First-principles data

PET-OMat-S (machine-learned potential) predicts that Mg2Cd3HgTe6 (space group P3m1) has a formation energy per atom of -0.55 eV atom⁻¹.
PBEsol predicts that TiCuZn (space group P63/mmc) has a formation energy per atom of -0.16 eV atom⁻¹.
PBEsol+D3(BJ) predicts that GaAl4N5 (space group I-4) (remark: doubtful: it includes the strain energy of another functional's geometry) has a formation energy per atom of -1.38 eV atom⁻¹.
SevenNet-l3i5 (machine-learned potential) gives AlGa3N2PAs (space group Cm) a formation energy per atom of -0.29 eV atom⁻¹.
PET-OMat-S (machine-learned potential) gives In2AlNAs2 (space group I-4m2) a formation energy per atom of -0.11 eV atom⁻¹.
r2SCAN predicts that Al2BP3 (space group I-4m2) has a formation energy per atom of -0.43 eV atom⁻¹.
MS2 gives LiCu2SbS4 (space group I-4) (remark: doubtful: it includes the strain energy of another functional's geometry) a formation energy per atom of -0.43 eV atom⁻¹.
TM gives ZrPt2S5Se (space group P3m1) (remark: doubtful: it includes the strain energy of another functional's geometry) a formation energy per atom of -0.77 eV atom⁻¹.
r2SCAN predicts that Ba2Ag2In (space group Immm) has a formation energy per atom of -0.38 eV atom⁻¹.
r2SCAN predicts that LuAuOSe (space group Cmme) has a formation energy per atom of -2.04 eV atom⁻¹.
LDA gives Hg2ZnSe2Te (space group I-4m2) a formation energy per atom of -0.31 eV atom⁻¹.
RPA@r2SCAN predicts that TaWSSe3 (space group P3m1) has a formation energy per atom of -0.85 eV atom⁻¹.